DFT results

Ba2MgAg6Ga in R-3m
functional: DFT (r2SCAN)
ρ × λ (worst axis): 30.6 ×10⁻¹⁶ Ω m²

Cr1 Te4 Ti1 V1 in Cm, #8
functional: DFT (r2SCAN)
stiffness matrix element C11: 80.1 GPa
stiffness matrix element C12: 34.0 GPa
stiffness matrix element C13: 24.3 GPa
stiffness matrix element C22: 90.8 GPa
stiffness matrix element C23: 37.6 GPa
stiffness matrix element C33: 101 GPa

Cr1 S6 V3 in P6₃22, #182
functional: hybrid DFT (HSE06)
calculated Eg: 0.00 eV

Bi1 F7 Si1 in P2₁, #4
functional: DFT (r2SCAN)
energy above the convex hull: 0.0 meV per atom
atomisation energy per atom: 4.51 eV/atom
density: 5.18 g/cm³
formation energy with SOC: -2.978 eV/atom

Cu2 Sb1 in P4/nmm, #129
functional: DFT (r2SCAN)
Fermi-level density of states: 0.27 per eV per atom

Pb3 Th1 in Pm3̄m, #221
functional: DFT (r2SCAN)
average QTAIM atomic volume of Th: 26.0 Å3
average QTAIM atomic volume of Pb: 30.4 Å3

Mg4 O9 Sb2 in P1̄, #2
functional: DFT (r2SCAN)
Sb–O nearest-neighbor distance: 1.90 Å
Mg–O nearest-neighbor distance: 1.98 Å

B16 Ir19 Mg10 in I4̄3m, #217
functional: DFT (r2SCAN)
orbital-resolved DOS at EF for Ir 5d (eV⁻¹ per Ir atom): 0.31
orbital-resolved DOS at EF for B 2p (eV⁻¹ per B atom): 0.17

Ag2 Ga1 S4 Zn1 in I4̄, #82
functional: DFT (r2SCAN)
shear modulus of elasticity: 18.2 GPa
elastic modulus (E): 50.1 GPa
Poisson's ratio ν: 0.38
density: 4.67 g/cm³
bulk modulus under hydrostatic loading: 68.3 GPa
universal anisotropic index: 1.3

C1 Pu1 Ru2 Si1 in Cmcm, #63
functional: DFT (r2SCAN)
enthalpy of formation: -0.55 eV/atom

C₆H₁₅BaO₁₃P₃ in P1̄, #2
functional: r2SCAN+rVV10
K/G: 2.64
speed of longitudinal sound waves: 4.33 km s⁻¹
transverse elastic wave velocity vt: 2.17 km s⁻¹
vm: 2.43 km s⁻¹
Debye temperature θD: 337 K
minimum lattice thermal conductivity: 1.0 W/m·K

Li2ScPuS4 in P2/m
functional: DFT (r2SCAN)
electron effective mass at 4° from the c axis: 4.3 mₑ
electron effective mass along [010]: 7.7 mₑ
effective mass of conduction electrons along a direction inclined 4° to the reciprocal lattice vector a*: 29 mₑ